## N$_{2}$H$_{4}$* → NH$_{2}$NH* + H* on Ru(0001) precovered with 11.8 O/nm², slab cell with a surface area of 1.02 nm²
harmonic transition-state theory on r2SCAN+rVV10//rev-vdW-DF2 results
remark: the same calculation in rev-vdW-DF2 missed its lab check on clean surfaces' barriers
log10(k$_{f}$/s⁻¹) at 200 °C: -1.6
log10(k$_{f}$/s⁻¹) at 300 °C: 1.0
log10(k$_{f}$/s⁻¹) at 400 °C: 2.9
300 °C reverse rate constant per site at unit coverages, log10(k/s⁻¹): 0.6

## the reaction CH3CH2I* → CH3CHI* + H* on Ir(111)
harmonic transition-state theory on r2SCAN+rVV10//rev-vdW-DF2 results
remark: the same calculation in rev-vdW-DF2 missed its lab check on barriers; a reactant or product has no intact minimum
log10(k$_{f}$/s⁻¹) at 200 °C: 5.0
log10(k$_{f}$/s⁻¹) at 300 °C: 6.3
log10(k$_{f}$/s⁻¹) at 400 °C: 7.2
log10 of the reaction probability per incident gas molecule at 300 °C: 0.0